Computed values

At the r2SCAN level, AgTa (space group C2/m) shows a DOS near EF (about ±0.4 eV) of 0.850 states/eV per atom and a maximum zone-centre vibrational frequency of the computational cell of 180.5 cm^-1.
According to rVV10, thiophosphoryl trifluoride (PSF3) (space group Pmn21) (at 1 GPa) (remark: without LO-TO splitting) has a highest phonon wavenumber at q = 0 (without LO–TO splitting) of 893 cm^-1.
At the PET-OMAD-S (machine-learned potential) level, ordered In0.25Ga0.5Al0.25As (space group Pmm2) (-1.6% biaxial strain in the (001) plane) shows an energy difference ΔE with respect to the unstrained lattice of 3.448 meV/atom and an average in-plane stress (tensile positive) of -1.462 GPa.
At the r2SCAN level, CdCuAgGeS4 (space group I-4) shows a ρ of 4.726 g/cm3, an average nearest-neighbor distance ⟨dNN⟩ of 2.328 Å, a unit-cell parameter a of 5.611 Å, a unit cell dimension c of 10.82 Å and a ⟨d⟩ from the Ge site to its 4 NNs of 2.247 Å.